First-principles data

Within LDA on r2SCAN+rVV10 geometries, tetragonal (P4mm) KNbO3(001) sandwiched between short-circuited Al(001) electrodes (16 cation planes thick, ending in NbO2 below and KO above, fcc Al strained to fit the film, abrupt single-domain model, at the bottom electrode) (remark: the same calculation in r2SCAN+rVV10 missed its lab check; an electrode reconstructed; sensitive to the k-mesh; carriers spilled into the film in r2SCAN+rVV10, so barriers and fields reflect a pinned band edge, not the interface; includes any change in the interface's bonding) is found to have a change in the electron barrier on polarization switching (pointing away from the electrode minus toward it) of -0.01 eV.